zinc-blende GaAs in No. 216, O-Te pair (OAs–TeAs), charge +1, spin 1/2, about C1 symmetry, nucleus: As with 4 Ga at 2.44 to 2.46 Å, 2.46 Å from the atom with the most spin by HSE06 (remark: this charge is never the stable one) => quadrupole coupling constant e²qQ/h of ⁷⁵As 16.9 MHz, asymmetry parameter η 0.73, Voronoi atomic spin population ρ 0.052 electrons, s-projected spin magnetization within the atom's PAW sphere 0.004 electrons, p-orbital spin population in the atom's PAW sphere 0.019 electrons, atomic d spin population ρd (PAW sphere) 0.002 electrons